the reaction AlCpCl* → Al(Cp)* + Cl* on Al-terminated NiAl(100) | optB88-vdW//rev-vdW-DF2 (remark: this method puts whole depositions too far uphill; an adsorbate's ring lies on the surface, and has nearly left its metal) | reaction energy at infinite separation of the adsorbed species -0.11 eV
reaction Hf(cyclo[CCHCHCHCH])(NH)* → Hf(NH)* + cyclo[CCHCHCHCH]* on Hf/N-terminated HfN(100) | rev-vdW-DF2 (remark: this method puts whole depositions too far uphill) | reaction energy at infinite separation of the adsorbed species 1.42 eV
the reaction SiI3* → SiI2* + I* on Si-terminated C49-TiSi2(021) (axes a < c < b) | optB88-vdW//rev-vdW-DF2 (remark: not checked against measurements; the surface itself rearranges; an adsorbate has partly split) | reaction energy at infinite separation of the adsorbed species -0.56 eV
HCOOH* → HCOO* + H* on acac-precovered Ru(10-15) (1.8 acac/nm²), 1.69 nm² cell, acac: acetylacetonate | r²SCAN+rVV10//rev-vdW-DF2 (remark: not checked against measurements) | reaction energy at infinite separation of the adsorbed species -1.21 eV
cyclo[CH(O)CHCH2CH2CHCH]* → chd* + O* on Ir(100), chd: 1,3-cyclohexadiene | RPBE//rev-vdW-DF2 (remark: not checked against measurements) | reaction energy at infinite separation of the adsorbed species -0.51 eV
CCCHC(CF)O(ads) → CCCHC(C)O(ads) + F(ads) on Al/Cu-terminated θ-CuAl2(101) | r²SCAN+rVV10//rev-vdW-DF2 (remark: not checked against measurements) | reaction energy at infinite separation of the adsorbed species -2.04 eV
CH2CCH* → CH2CC* + H* step on the (001) face of Al/Cu-terminated η2-CuAl, indexed with b < c < a | optB88-vdW//rev-vdW-DF2 (remark: not checked against measurements) | reaction energy at infinite separation of the adsorbed species 0.53 eV
H loss from cyclic CH2CH2CH2CH2CH* to cyclic CH2CH2CH2CHCH* and adsorbed H on Si-terminated Mo5Si3(110) | RPBE//rev-vdW-DF2 (remark: not checked against measurements) | reaction energy at infinite separation of the adsorbed species -0.30 eV
otherwise H-covered Ge(110), reaction GeH3* + H* → GeH2* + H2(g) (elimination from an adsorbed fragment; the group's H leaves with the other site's H) at two bonded surface atoms (Ge-GeH3 and Ge-H), 1.36 nm² cell | HSE06-D3(BJ)//r²SCAN+rVV10 with a CCSD(T) cluster correction (remark: not checked against measurements; other bonds change too) | overall reaction energy, products separated 1.94 eV | energy of reaction to the adsorbed products (desorption not included) 1.88 eV | ΔE_des of the gaseous product 0.06 eV
otherwise hydrogen-covered (0001) surface of InN in its (2 × 2) reconstruction with nitrogen adatoms, reaction SiH3* + H* → SiH4(g) (recombinative desorption) at an adatom and the nearest rest atom (N-SiH3 and In-H), 1.30 nm² cell | RPBE//r²SCAN+rVV10 (remark: not checked against measurements; the reference surface relaxed to a lower form) | energy of reaction to the adsorbed products (desorption not included) 2.46 eV
otherwise clean, 2×1-reconstructed (001) face of silicon with rebonded steps of type SB, reaction PH2* → PH* + H* (decomposition of an adsorbed fragment; the group's H moves to a surface Si atom that is three or more bonds from its site, and its P atom bonds to a surface Si atom that is bonded to its site) at two neighbouring rebonded atoms at a step's foot (Si-PH2 and Si-H), 4.73 nm² cell | rev-vdW-DF2//r²SCAN+rVV10 (remark: not checked against measurements; a bare dimer is flat rather than buckled in some state; its electronic state is in doubt; the steps were kept buckled, though a level form with spins is lower in some methods) | reaction energy ΔE -0.37 eV | reaction energy for forming the product at the most favorable site found -0.25 eV
dissociation of adsorbed CH3CHCH3 into adsorbed CH3CHCH2 and H on the Si/Ti-terminated Ti5Si3(0001) surface | rev-vdW-DF2 (remark: not checked against measurements; the program warned about an electronic state) | reaction energy at infinite separation of the adsorbed species -0.80 eV
RhCl(CO)* → Rh(CO)* + Cl* on Rh(100) | r²SCAN+rVV10//rev-vdW-DF2 (remark: this method puts whole depositions too far uphill) | reaction energy at infinite separation of the adsorbed species -0.12 eV
the reaction Si2H6* + Cl* → SiH3SiH2* + HCl* on Si-terminated CoSi2(111) precovered with 9.0 Cl per nm², 1.12 nm² cell | optB88-vdW//rev-vdW-DF2 (remark: not checked against measurements; the surface itself rearranges; the layer rearranges into a higher form than its reference, and a lower one may exist; an adsorbed state may be short-lived; may include a further rebuilding of the surface) | reaction energy at infinite separation of the adsorbed species 1.27 eV
CH3CH2O* → CH3CHO* + H* on Pt(111) | rev-vdW-DF2 (remark: not checked against measurements) | reaction energy at infinite separation of the adsorbed species -0.40 eV
reaction H2O* + O* → 2 OH* on Al/Rh-terminated RhAl(110) precovered with 6.9 Al(CH3) per nm², 1.01 nm² cell | r²SCAN+rVV10//rev-vdW-DF2 (remark: not checked against measurements; an adsorbed state may be short-lived; the surface itself rearranges; the layer rearranges into a higher form than its reference, and a lower one may exist) | reaction energy at infinite separation of the adsorbed species -0.39 eV
reaction ZrCp2Cl2* + Si* → ZrCp2Cl* + SiCl* on Si-terminated ZrSi2(021) (axes c < a < b) | rev-vdW-DF2 (remark: this method puts whole depositions too far uphill) | reaction energy at infinite separation of the adsorbed species 0.03 eV
Si36O75H6 model of amorphous SiO2 with a 1:6 OH-to-Si ratio, reaction Si-O + CH3OH → Si-OCH3 + H-O of one molecule with one Si-O bond, at one 1.62 Å bond picked as typical, with the attacked Si bonded to 4 O, and the leaving O to 2 Si at an angle of 128° to the bond | rev-vdW-DF2 on r²SCAN+rVV10 geometries (remark: the same calculation in r2SCAN+rVV10 missed its lab check on reaction energies; the glass is a bond-switching model) | ΔEr with respect to the isolated gas molecule and the empty glass host (exothermic if < 0) 0.64 eV
zinc-blende ZnS(110) with one H2S per top-layer Zn, one third dissociated into SH and H, etch step *Zn + *SH + HF(g) + HF(g) → *Zn-F + HF(g) + H2S(g) (HF turning SH into H2S, with a second HF as the proton's relay), 1.22 nm² cell | r²SCAN+rVV10 (remark: not checked against measurements; other bonds change too; the reference surface relaxed to a lower form) | net reaction energy including product desorption, relative to the separated reactants 0.89 eV
fluorine-terminated rutile SnO2(110) at 9.3 F nm⁻², ligand transfer F* + Si(CH3)4 → CH3* + SiF(CH3)3, which hands CH3 to a top Sn atom (originally bonded to 5 O and 1 F), 1.29 nm² cell | rev-vdW-DF2//r²SCAN+rVV10 (remark: not checked against measurements; sensitive to the slab's thickness; the product has a lower form) | net reaction energy including product desorption, relative to the separated reactants 0.50 eV | energy change on desorption of the gaseous product 1.21 eV
SiCl2I* → SiCl2* + I* on the Mo/Si-terminated (110) surface of tetragonal MoSi2 | r²SCAN+rVV10//rev-vdW-DF2 (remark: not checked against measurements) | reaction energy at infinite separation of the adsorbed species -0.21 eV
hydroxylated α-cristobalite SiO2(101) with 4.9 single silanols per nm², reaction O-MoCl4* + H2O2 → O-MoCl3(OOH)* + HCl (co-reactant's ligand exchange; following O-H* + MoCl5 → O-MoCl4* + HCl; the grafted Mo is bonded to one O of the surface), 1.63 nm² cell | HSE06-D3(BJ)//r²SCAN+rVV10 (remark: not checked against measurements; other bonds change too) | overall reaction energy, from separated reactants to separated products 0.17 eV | reaction energy to the adsorbed product state, referenced to the separated reactants, before desorption -0.25 eV | ΔE_des of the gaseous product 0.42 eV
clean aluminum (111) surface, reaction OMe* → H2C=O* + H* (ligand's decomposition on a metal; following MeOH → OMe* + H), 1.10 nm² cell | r²SCAN+rVV10 (remark: not checked against measurements) | reaction energy ΔE 0.83 eV
the reaction SiH3N(C(CH3)(NCH3))(CH3)* → SiH2N(C(CH3)(NCH3))(CH3)* + H* on Ni/Si-terminated NiSi(010) (axes b < a < c) | RPBE//rev-vdW-DF2 (remark: not checked against measurements) | reaction energy at infinite separation of the adsorbed species -0.52 eV